| formula | symmetry | theory | result |
|---|---|---|---|
| Co7Te4O12Br6 | C2/c, monoclinic | r²SCAN+U | electrons per atom (filled shells, Co 3d) 7.2; band centre from the valence band top (filled shells, Co 3d) -2.81 eV; electrons per atom (filled shells, Te 5s) 1.4; band centre from the valence band top (filled shells, Te 5s) -8.75 eV; electrons per atom (filled shells, Te 5p) 1.9; band centre from the valence band top (filled shells, Te 5p) -4.63 eV |
| W4Zr9B | P63/mmc, hexagonal | r²SCAN | electrons per atom (filled shells, Zr 4d) 3.0; band centre from the Fermi level (filled shells, Zr 4d) -1.58 eV; electrons per atom (filled shells, W 5d) 5.0; band centre from the Fermi level (filled shells, W 5d) -2.12 eV; electrons per atom (filled shells, B 2p) 2.7; band centre from the Fermi level (filled shells, B 2p) -2.03 eV |
| ScCo6Ga6 | Immm | r²SCAN | electrons per atom (filled shells, Ga 4p) 2.4; band centre from the Fermi level (filled shells, Ga 4p) -3.92 eV |
| GaRhU | P-62m, hexagonal | r²SCAN | electrons per atom (filled shells, Ga 4s) 1.0; band centre from the Fermi level (filled shells, Ga 4s) -6.57 eV; electrons per atom (filled shells, Ga 4p) 1.9; band centre from the Fermi level (filled shells, Ga 4p) -2.73 eV |
| Cs3RbTl2F9 | P-3m1 | r²SCAN | electrons per atom (filled shells, Cs 5p) 5.9; band centre from the Fermi level (filled shells, Cs 5p) -8.51 eV; electrons per atom (filled shells, Rb 4p) 5.9; band centre from the Fermi level (filled shells, Rb 4p) -10.13 eV; electrons per atom (filled shells, Tl 6s) 0.9; band centre from the Fermi level (filled shells, Tl 6s) -5.87 eV |
| C4H8N2O4 | Pbca, orthorhombic | r²SCAN+rVV10 | electrons per atom (filled shells, C 2p) 2.2; band centre from the valence band top (filled shells, C 2p) -5.86 eV; electrons per atom (filled shells, H 1s) 0.6; band centre from the valence band top (filled shells, H 1s) -6.14 eV; electrons per atom (filled shells, O 2p) 4.7; band centre from the valence band top (filled shells, O 2p) -3.10 eV |
| CuTh2Si3 | P-6m2, hexagonal | r²SCAN | electrons per atom (filled shells, Si 3p) 2.8; band centre from the Fermi level (filled shells, Si 3p) -3.48 eV |
| La2CuZn4Al3 | P-4m2 | r²SCAN | electrons per atom (filled shells, La 5d) 2.5; band centre from the Fermi level (filled shells, La 5d) -1.98 eV; electrons per atom (filled shells, La 4f) 0.1; band centre from the Fermi level (filled shells, La 4f) -1.50 eV; electrons per atom (filled shells, Cu 3d) 9.7; band centre from the Fermi level (filled shells, Cu 3d) -2.78 eV |
| Zr4Si3Sb5 | P-4m2 | r²SCAN | electrons per atom (filled shells, Zr 4d) 3.3; band centre from the Fermi level (filled shells, Zr 4d) -2.18 eV; electrons per atom (filled shells, Si 3p) 2.8; band centre from the Fermi level (filled shells, Si 3p) -3.13 eV; electrons per atom (filled shells, Sb 5s) 1.6; band centre from the Fermi level (filled shells, Sb 5s) -9.45 eV |
| Ta2YCs3O8 | P-3m1, trigonal | r²SCAN | electrons per atom (filled shells, Cs 5p) 5.9; band centre from the valence band top (filled shells, Cs 5p) -6.43 eV; electrons per atom (filled shells, Y 4d) 1.1; band centre from the valence band top (filled shells, Y 4d) -2.29 eV; electrons per atom (filled shells, Ta 5d) 2.6; band centre from the valence band top (filled shells, Ta 5d) -2.43 eV |
| ZnCuIr | C2/m, monoclinic | r²SCAN | electrons per atom (filled shells, Ir 5d) 8.3; band centre from the Fermi level (filled shells, Ir 5d) -3.07 eV; electrons per atom (filled shells, Cu 3d) 9.7; band centre from the Fermi level (filled shells, Cu 3d) -3.17 eV; electrons per atom (filled shells, Zn 3d) 10; band centre from the Fermi level (filled shells, Zn 3d) -7.58 eV |
| RhLa4Ge | P21/m, monoclinic | r²SCAN | electrons per atom (filled shells, La 5d) 2.1; band centre from the Fermi level (filled shells, La 5d) -1.62 eV; electrons per atom (filled shells, La 4f) 0.2; band centre from the Fermi level (filled shells, La 4f) -1.56 eV; electrons per atom (filled shells, Rh 4d) 8.3; band centre from the Fermi level (filled shells, Rh 4d) -2.75 eV |
| Ra2OIF | C2/m, monoclinic | r²SCAN+rVV10 | electrons per atom (filled shells, O 2p) 5.5; band centre from the valence band top (filled shells, O 2p) -0.43 eV; electrons per atom (filled shells, I 5p) 5.7; band centre from the valence band top (filled shells, I 5p) -1.97 eV; electrons per atom (filled shells, F 2p) 5.8; band centre from the valence band top (filled shells, F 2p) -4.04 eV |
| FeCr3V4 | P4/mmm, tetragonal | r²SCAN | electrons per atom (filled shells, V 3d) 3.9; band centre from the Fermi level (filled shells, V 3d) -1.70 eV; electrons per atom (filled shells, Cr 3d) 5.2; band centre from the Fermi level (filled shells, Cr 3d) -1.64 eV; electrons per atom (filled shells, Fe 3d) 6.8; band centre from the Fermi level (filled shells, Fe 3d) -2.50 eV |
| RuV3Ti2 | P63/mmc, hexagonal | r²SCAN | electrons per atom (filled shells, Ti 3d) 2.8; band centre from the Fermi level (filled shells, Ti 3d) -1.20 eV; electrons per atom (filled shells, V 3d) 4.0; band centre from the Fermi level (filled shells, V 3d) -1.52 eV; electrons per atom (filled shells, Ru 4d) 7.4; band centre from the Fermi level (filled shells, Ru 4d) -3.12 eV |
| Ca2AlTaO6 | P21/c | r²SCAN | electrons per atom (filled shells, Al 3p) 0.7; band centre from the valence band top (filled shells, Al 3p) -3.76 eV; electrons per atom (filled shells, Ta 5d) 2.4; band centre from the valence band top (filled shells, Ta 5d) -3.50 eV; electrons per atom (filled shells, O 2p) 5.1; band centre from the valence band top (filled shells, O 2p) -1.99 eV |
| Bi5Ba8I | I-4, tetragonal | r²SCAN+rVV10 | electrons per atom (filled shells, Ba 5p) 6.0; band centre from the valence band top (filled shells, Ba 5p) -13.72 eV; electrons per atom (filled shells, Bi 6s) 1.8; band centre from the valence band top (filled shells, Bi 6s) -9.44 eV; electrons per atom (filled shells, Bi 6p) 5.0; band centre from the valence band top (filled shells, Bi 6p) -0.96 eV |
| Y2Pd4AlGe3 | P-4m2 | r²SCAN | electrons per atom (filled shells, Y 4d) 2.0; band centre from the Fermi level (filled shells, Y 4d) -2.41 eV; electrons per atom (filled shells, Pd 4d) 9.3; band centre from the Fermi level (filled shells, Pd 4d) -3.84 eV; electrons per atom (filled shells, Al 3p) 2.2; band centre from the Fermi level (filled shells, Al 3p) -3.41 eV |
| Y2Pd3Ge5 | Ibam | r²SCAN | electrons per atom (filled shells, Y 4d) 2.1; band centre from the Fermi level (filled shells, Y 4d) -2.85 eV; electrons per atom (filled shells, Pd 4d) 9.2; band centre from the Fermi level (filled shells, Pd 4d) -4.24 eV; electrons per atom (filled shells, Ge 4s) 1.4; band centre from the Fermi level (filled shells, Ge 4s) -9.15 eV |
| PuTm3Cs3S8 | R-3m, rhombohedral | r²SCAN+rVV10 | electrons per atom (filled shells, S 3p) 4.8; band centre from the valence band top (filled shells, S 3p) -1.78 eV |
| CuMo2SbO8 | C2/c | r²SCAN | electrons per atom (filled shells, Sb 5p) 1.4; band centre from the valence band top (filled shells, Sb 5p) -4.79 eV; electrons per atom (filled shells, O 2p) 4.8; band centre from the valence band top (filled shells, O 2p) -4.71 eV |
| Bi3Se4 | Cmmm | r²SCAN+rVV10 | electrons per atom (filled shells, Bi 6s) 2.0; band centre from the Fermi level (filled shells, Bi 6s) -11.39 eV; electrons per atom (filled shells, Bi 6p) 2.4; electrons per atom (filled shells, Se 4p) 4.5; band centre from the Fermi level (filled shells, Se 4p) -3.47 eV |
| Ba2LuB2O6Cl | P21/m, monoclinic | r²SCAN | electrons per atom (filled shells, B 2p) 1.1; band centre from the valence band top (filled shells, B 2p) -4.13 eV; electrons per atom (filled shells, O 2p) 5.0; band centre from the valence band top (filled shells, O 2p) -2.47 eV; electrons per atom (filled shells, Cl 3p) 5.8; band centre from the valence band top (filled shells, Cl 3p) -2.17 eV |
| In4AuPt3Sr2 | P-4m2, tetragonal | r²SCAN | electrons per atom (filled shells, In 5p) 2.2; band centre from the Fermi level (filled shells, In 5p) -2.98 eV |
| Sn2AuPdLa | P21/m, monoclinic | r²SCAN | electrons per atom (filled shells, La 5d) 2.1; band centre from the Fermi level (filled shells, La 5d) -2.24 eV; electrons per atom (filled shells, La 4f) 0.2; band centre from the Fermi level (filled shells, La 4f) -1.59 eV; electrons per atom (filled shells, Pd 4d) 9.3; band centre from the Fermi level (filled shells, Pd 4d) -3.63 eV |
| NaCuTiSeS2 | Cmcm | r²SCAN | electrons per atom (filled shells, Cu 3d) 9.6; band centre from the Fermi level (filled shells, Cu 3d) -3.18 eV; electrons per atom (filled shells, Ti 3d) 2.7; band centre from the Fermi level (filled shells, Ti 3d) -3.40 eV; electrons per atom (filled shells, Se 4p) 4.8; band centre from the Fermi level (filled shells, Se 4p) -3.61 eV |
| BaMn2P2O8 | C2, monoclinic | r²SCAN+U | electrons per atom (filled shells, O 2p) 5.1; band centre from the valence band top (filled shells, O 2p) -3.99 eV |
| Sn3Rh4Y | R-3m, rhombohedral | r²SCAN | electrons per atom (filled shells, Y 4d) 2.0; band centre from the Fermi level (filled shells, Y 4d) -2.96 eV; electrons per atom (filled shells, Rh 4d) 8.5; band centre from the Fermi level (filled shells, Rh 4d) -2.68 eV; electrons per atom (filled shells, Sn 5s) 1.3; band centre from the Fermi level (filled shells, Sn 5s) -8.62 eV |
| TlPbFeF6 | P3 | r²SCAN+U | electrons per atom (filled shells, Tl 6s) 1.9; band centre from the valence band top (filled shells, Tl 6s) -1.50 eV; electrons per atom (filled shells, Tl 6p) 0.4; band centre from the valence band top (filled shells, Tl 6p) -3.36 eV; electrons per atom (filled shells, Pb 6s) 1.9; band centre from the valence band top (filled shells, Pb 6s) -5.07 eV |
| SnGaYBr6 | P42nm, tetragonal | r²SCAN+rVV10 | electrons per atom (filled shells, Sn 5p) 1.4; electrons per atom (filled shells, Br 4p) 5.4; band centre from the valence band top (filled shells, Br 4p) -2.74 eV |
| RhZn2In | I-4m2 | r²SCAN | electrons per atom (filled shells, Rh 4d) 8.7; band centre from the Fermi level (filled shells, Rh 4d) -2.37 eV; electrons per atom (filled shells, Zn 3d) 10; band centre from the Fermi level (filled shells, Zn 3d) -7.71 eV; electrons per atom (filled shells, In 5s) 1.4; band centre from the Fermi level (filled shells, In 5s) -6.68 eV |
| AgTe2Se3 | Immm, orthorhombic | r²SCAN+rVV10 | electrons per atom (filled shells, Se 4p) 4.4; band centre from the Fermi level (filled shells, Se 4p) -3.44 eV |